crystal; case; method; remark; result
layer of (001)-oriented m-HfO₂ with an amorphous SiO₂ underlayer; "O atom (bonded to 2 Si at 1.62 to 1.66 Å with an angle of 118°; 5.2 Å from the defect's centre; 1.2 Å into the amorphous SiO2 from the interface) at an O vacancy (charge -1; spin moment 1 μB; 2.5 Å into the monoclinic HfO2 from the interface) in a stack"; PBEsol ΔSCF on HSE06 geometries; "atoms' shifts narrowly missed their lab check; one small model of the interface; includes this model's interface dipole"; "initial-state contribution to the O 1s core-level shift relative to the average line inside defect-free monoclinic HfO₂ -0.22 eV; final-state relaxation contribution to the O 1s BE shift relative to the average for atoms inside pristine monoclinic HfO₂ 1.21 eV"
Si4O5N2 on Si(001); "O atom (bonded to 2 Si at 1.63 to 1.64 Å with an angle of 130°; 0.2 Å from the defect's centre; 3.2 Å into the amorphous Si4O5N2 from the interface) at an N vacancy (charge 0; spin moment 1 μB; 3.0 Å into the amorphous Si4O5N2 from the interface) in a stack"; PBEsol ΔSCF on HSE06 geometries; "atoms' shifts narrowly missed their lab check; one small model of the interface; atoms move off their sites"; "ΔE_B^initial(O 1s) vs. the same atom without the defect 0.05 eV; O 1s ΔBE, final-state part (with defect minus without, same atom) 0.20 eV"
α-cristobalite SiO₂(101) with a surface NH₂ density of 4.9 nm⁻²; "O atom (in O2; bonded to O; accepting an H bond from N) of reacted O3 (split into H2NO (with NH2 from the slab, with no bond to the surface) and O2 (on Si)), surface coverage 0.61 nm⁻²"; r2SCAN ΔSCF on r2SCAN+rVV10 geometries; "its lab check passed, but had no case like this; one of several forms of this termination; the surface is metastable, as it has a lower form; other products may be lower"; initial-state contribution to the O 1s core-level shift relative to the substrate peak 1.72 eV
hydroxylated hexagonal La2O3(0001), with 10.0 OH per nm²; "O atom (in C4H13HfN2O; bonded to H and Hf; accepting an H bond from O) of the adsorbed product of the step O-Hf(NMe2)3* + H2O → O-Hf(NMe2)2(OH)* + HNMe2 (earlier: Hf(NMe2)4 binds at O-H and loses NMe2 as HNMe2), coverage 0.83 per nm²"; r2SCAN ΔSCF on r2SCAN+rVV10 geometries; "its lab check passed, but had no case like this; one of several forms of this termination; the surface is metastable, as it has a lower form; the substrate's O line converged slowly; the product may have lower forms"; initial-state contribution to the O 1s core-level shift relative to the substrate peak 0.54 eV
α-Al₂O₃ (0001) (hydroxylated, bridging OH: 15.3 nm⁻²); "O atom (in CH3AlClO3; bonded to O and Al; accepting an H bond from O) of the adsorbed product of the step O-AlMeCl* + O3 → O-AlCl(OOOMe)* (earlier: AlMe2Cl monomer binds at O-H and loses Me as CH4), surface coverage 0.73 nm⁻²"; r2SCAN ΔSCF on r2SCAN+rVV10 geometries; "its lab check passed, but had no case like this; the product may have lower forms"; initial-state contribution to the O 1s core-level shift relative to the substrate peak 1.72 eV
hydroxylated (0001) surface of wurtzite ZnO with 5.6 bridging OH groups per nm²; "O atom (in HO2; bonded to O, and to Zn of the surface; accepting an H bond from O) of reacted H2O2 (split into HO2 (on Zn) and H (on O)), surface coverage 0.92 nm⁻²"; r2SCAN ΔSCF on r2SCAN+rVV10 geometries; "the slab has an unscreened polarization field; the slab's own field lowers the top's lines by roughly 0.2 eV against the substrate's; other products may be lower"; initial-state contribution to the O 1s core-level shift relative to the substrate peak 0.66 eV
SiO₂/Al₀.₂₅Ga₀.₇₅N system (polar Al₀.₂₅Ga₀.₇₅N orientations); "O atom (bonded to 1 Si at 1.60 Å and 1 Ga at 1.81 Å with an angle of 120°; 3.1 Å from the defect's centre; 0.9 Å into the amorphous SiO2 from the interface at the metal face (0001) of Al0.25Ga0.75N) at a Ga dangling bond (backed by three N) (charge 0; spin moment 1 μB; 0.5 Å into the Al0.25Ga0.75N from the interface at the metal face (0001) of Al0.25Ga0.75N) in a stack"; PBEsol ΔSCF on HSE06 geometries; "atoms' shifts narrowly missed their lab check; one small model of the interface"; "ΔE_B^initial(O 1s) vs. the same atom without the defect 0.13 eV; O 1s ΔBE, final-state part (with defect minus without, same atom) -0.12 eV"
bare Mo(110) surface; "O atom (bonded to C; one of 2 alike) of intact adsorbed dicobalt hexacarbonyl tert-butylacetylene, surface coverage 0.65 nm⁻²"; r2SCAN ΔSCF on r2SCAN+rVV10 geometries; "not checked against measurements; partly dissociated, with a bond stretched by over 18%"; initial-state part of the O 1s shift (relative to O bonded to C in gaseous CCTBA, after adding the adsorbate-free surface's work function) -0.21 eV
(100)-oriented Si₀.₅Ge₀.₅ with a bare surface (tilted dimers, p(2×2) superstructure); O atom (bonded to O, and to Ge of the surface) of intact adsorbed O3, surface coverage 0.82 nm⁻²; r2SCAN ΔSCF on r2SCAN+rVV10 geometries; "not checked against measurements; one random arrangement of the alloy; at best metastable, as a reacted form is lower"; O 1s core-level shift in the initial-state approximation (referenced to O bonded to O in gas-phase O₃) -1.44 eV